DFT results

(100)-oriented PtIr$_{2}$ surface (I4/mmm, No. 139), 6.8-Å-thick slab by PBEsol -> surface energy 2.93 J/m2
YZrP2 (R-3m), neutral P interstitial, 28-atom cell by r2SCAN+D3(BJ) -> density of states within about 0.4 eV of the Fermi level 0.345 states/eV per atom
TaSiTe (P4/nmm, No. 129), selenium substitutional on tellurium, 1/8 substitution by optB88-vdW -> substitution energy -0.65 eV
RhIr$_{9}$Nb$_{2}$ (P4/mmm, No. 123), neutral iridium-site vacancy (site 4 of 4), 48-atom supercell, referenced to the pure elements by PBEsol -> formation energy 2.62 eV
(11$\bar{2}$0)-oriented Nb$_{2}$BAs surface (P6$_{3}$/mmc, No. 194), 5.0-Å-thick slab by r2SCAN -> surface energy 2.67 J/m2
Ge$_{3}$Si$_{5}$ (I$\bar{4}$2m, No. 121), arsenic substitutional on germanium (site 1 of 2), 1/24 substitution by PBEsol (remark: doubtful) -> substitution energy 0.37 eV
Sc$_{2}$NS (P6$_{3}$/mmc, No. 194), neutral nitrogen on the sulfur site, 32-atom supercell, referenced to the pure elements by PET-OMat-S (machine-learned potential) -> formation energy 1.48 eV
(010)-oriented Rh$_{3}$Mg$_{2}$Si surface (Cmmm, No. 65), 12.7-Å-thick slab by PBEsol -> work function 4.51 eV
Co$_{8}$MoNb$_{3}$ (Cm, No. 8), neutral cobalt-site vacancy (site 2 of 6), supercell size: 36 atoms by PBEsol -> density of states within about 0.4 eV of the Fermi level 1.455 states/eV per atom
Nb6Co5Rh (C2/m) by PBEsol -> volume 13.9 Å³/atom
(11$\bar{2}$0)-oriented TiBaF$_{6}$ surface (R$\bar{3}$m, No. 166), 11.1-Å-thick slab by PBEsol -> electron affinity 4.66 eV
TiVGe (I4/mmm), (001) surface, 13.8 Å film by PBEsol -> work function 3.56 eV
WRh2Co, (100) film, about 8 Å thick ({0001} on the underlying hexagonal axes) by rev-vdW-DF2 -> work function 5.47 eV
PtPd3Ni4Si8 (Pm), neutral Pd vacancy (site 1 of 3), 32-atom cell by LDA -> density of states within about 0.4 eV of the Fermi level 0.289 states/eV per atom
Al$_{5}$Co$_{6}$Ge (Cmmm, No. 65), copper substitutional on cobalt (14-fold site), Cu doping level: 8.33% by r2SCAN -> density of states within about 0.4 eV of the Fermi level 0.347 states/eV per atom, spin polarisation near the Fermi level 32.29 %, net spin moment of the cell 6.222 μB, largest spin moment on one atom 0.765 μB
Ag4Te3SeS2 (Cm) by SG4 -> density of states within about 0.4 eV of the Fermi level 0.381 states/eV per atom, energy of mixing from Ag2Te2S and Ag2Se2S in the C2/m structure -2.448 meV/atom